First-principles data

Calculations on the cobalt interstitial (Coᵢ) in zincblende silicon carbide (q = +1, 2 unpaired spins, without phonon-carrier scattering) with HSE06 (partly with r2SCAN force constants) + T-matrix and Boltzmann transport (remark: the same calculation in r2SCAN missed its lab check on dopants that give free carriers; the defect's scattering is probably a little low; leaves out scattering by the defect's spin or reorientation; may not be converged in the phonon mesh; from a small supercell, whose images affect the defect strongly) yield a defect concentration for a 10% reduction in lattice thermal conductivity at 300 K of 2.1e+18 cm^-3 and a defect concentration for a 50% reduction in lattice thermal conductivity at 300 K of 5.1e+19 cm^-3.